Calculated properties

amorphous GeS2, reaction Ge-S + HCl → Ge-Cl + H-S of one molecule with one Ge-S bond, at one 2.27 Å bond picked as typical, with the attacked Ge bonded to 4 S, and the leaving S to 2 Ge at an angle of 82° to the bond by r2SCAN on r2SCAN+rVV10 geometries (remark: not checked against measurements; a learned potential made the glass) → energy of the molecule beside the bond before it reacts (relative to the free gas and the empty glass) -0.10 eV